Calculated properties

When CuAuSn in I4mm is calculated with SevenNet-0 (machine-learned potential), the bulk modulus is 96 GPa.
When PtNi2Si4 in R-3m is calculated with MACE-MPA-0 (machine-learned potential), the bulk modulus is 168 GPa.
When Mg3ZnSeTe3 in R3m is calculated with PBEsol, the bulk modulus is 41 GPa.
When ZrCuAl5 in P4/mmm is calculated with PBEsol, the bulk modulus is 104 GPa.
When CaRh3SiGe in P-6m2 is calculated with PET-OMAD-S (machine-learned potential), the bulk modulus is 151 GPa.
We ran PET-OMAD-S (machine-learned potential) on MgCdZnO3 in Cm and found that its bulk modulus is 120 GPa.
When ZnAgIn2Al6 in Amm2 is calculated with r2SCAN, the bulk modulus is 66 GPa.
We ran HSE06 on TaV2Ga in P4/mmm and found that its bulk modulus is 189 GPa.